DFT results

Crystal & Space group & Case & Method & Remark & 0–0 transition energy for hole capture starting from charge state 0 [eV] & Relaxation energy for hole capture in charge state 0 [eV] & Mean phonon energy ħω for hole capture at q = 0 [meV] & Lower-bound Huang-Rhys factor for capture of a hole by the defect with charge 0 & Classical activation barrier to radiationless hole capture at a centre of charge 0 [eV] & PL peak position for radiative hole capture by the 0 charge state [eV] \\
\hline
monoclinic ScAl7N8 & Cm, #8 & C on the Sc site, alloy with an ordered atomic arrangement & DD-RSH-CAM & a charge may not be stable; this method missed its lab check on levels & 4.75 & 1.27 & 75 & 16.9 & 2.37 & 3.47 \\